{"formula": "a-InGaZnO₄ obtained at a quenching rate of 270 K ps⁻¹", "case": "O atom (bonded to 1 In, 1 Ga and 2 Zn; 3.41 Å from the defect) at interstitial H (charge -1; as H on metal; nearest metals Zn at 1.7 Å, In at 1.8 Å, Ga at 2.5 Å, Zn at 3.3 Å and Zn at 3.3 Å)", "xc": "LAK on r2SCAN geometries", "remark": "such values missed their lab check; a learned potential made the glass; usually not the lowest form at this charge", "electric quadrupole coupling constant C_Q of the O-17 nucleus [MHz]": -3.65}